Simulation summary

## Au1 Sb1 Sn1 [Pmn21], at the lattice parameters of NiSnSb
r2SCAN+rVV10 results
DOS near EF (about ±0.2 eV): 0.405 states/eV per atom